Computed values

wurtzite AlN alloyed with Y at 8.33% of the cation sites, uniform switching path through layered-hexagonal, (0001) film, ε$_{biax}$ = -3%, one quasirandom Al$_{44}$Y$_4$N$_{48}$ cell by r²SCAN+rVV10 (remark: the band's highest image may be no saddle) => transition-state volume per cation 22.16 Å^3, (c/a)_TS 1.766, computed E$_g$ (at the transition state) 2.9 eV
wurtzite aluminum nitride (P6$_3$mc), B$_{Al}$–C$_{N}$ center, charge +2, spin 1/2, about Cs symmetry, nucleus: N with 1 B at 1.51 Å and 3 Al at 1.92 to 2.00 Å, 2.57 Å from the atom with the most spin, mean of 2 alike by r²SCAN on HSE06 geometries (remark: in a test radical the isotropic part was over 25% off the all-electron value) => a$_{iso}$(¹⁴N) 6.12 MHz, ¹⁴N anisotropic hyperfine constant b (A∥ = a + 2b) 1.56 MHz
a-InGaZnO$_4$ with 6.9 surface OH sites per nm², band of the symmetric Ga-C stretch of CH3 bonded to Ga (one mode per cell) at the reacting site before the step O-GaMe2* + H2O → O-GaMe(OH)* + CH4 (earlier: GaMe3 binds at O-H and loses Me as CH4), cell area 1.2 nm² by PBEsol (remark: one small patch, and a learned potential made the glass) => average length of the stretching bonds 1.951 Å
H$_2$O(ads) on Ir(111) precovered with cyclopentadienyl (Cp) groups at 1.9 per nm², surface cell area 1.61 nm² by RPBE//rev-vdW-DF2 (remark: the same calculation in rev-vdW-DF2 missed its lab check on clean surfaces; the layer rearranges into a lower form than its reference; the clean surface's cell may differ in width; it binds differently on the clean surface) => change in adsorption energy relative to the clean surface (positive = weaker binding) 0.14 eV
orthorhombic MgZnO$_2$ (Pmc2₁) doped with Ce at 3.12% of the Mg sites, i.e. 6.6×10²⁰ Ce per cm³, neutral dopants arranged periodically in an ordered alloy, fixed undoped r2SCAN cell, without spin-orbit interaction by r2SCAN (remark: not checked against measurements) => mean energy of the lowest majority-spin Ce f level in the conduction band (above the valence band edge) 3.18 eV, bottom of the lowest majority-spin Ce f level in the conduction band (above the valence band edge) 3.18 eV, top of the lowest majority-spin Ce f level in the conduction band (above the valence band edge) 3.18 eV, filling of the lowest majority-spin Ce f level in the conduction band 100 %, share on Ce of the lowest majority-spin Ce f level in the conduction band 98 %
monoclinic hafnium oxide (P2$_1$/c), S$_{O}$–Ta$_{Hf}$ center, charge 0, spin 1/2, on the O site with 3 Hf at a mean 2.08 Å, about C1 symmetry, nucleus: Ta with 6 O at 2.08 to 2.21 Å and 1 S at 2.32 Å, part of the defect and with the most spin by PBEsol on HSE06 geometries => Voronoi spin population of the atom 0.544 electrons
beta-silicon nitride, Mg$_{Si}$–Si$_{N}$ center, N site with 3 Si ligands, mean bond length 1.73 Å, net spin moment 0 μB when the charge is +1 and 1 μB when it is 0 by HISS (remark: this method missed its lab check) => (+/0) CTL above the VBM 3.47 eV, (+/0) CTL below the CBM 3.16 eV
silicon dangling bond with two Si neighbors and one O neighbor, near the interface between Si(001) and HfSiO$_4$, 0.6 Å into the Si from interface 2, the lower (001) face of Si against HfSiO4, total charge 0, reaction: Si-F + H2O → Si-OH + HF by RPBE (remark: one path at one site in one model; not checked against measurements) => E$_{IS}$ − [E(neutral passivated site) + E(H$_2$O, gas)] 0.17 eV, energy of the transition state with respect to a lone neutral passivated site and a free H$_2$O molecule 1.88 eV, E$_{final}$ − [E(isolated neutral passivated site) + E(H$_2$O, gas)] 0.92 eV